Within HISS, IrO2 in P42/mnm is found to have a density of states within about 0.4 eV of the Fermi level of 0.368 states/eV per atom.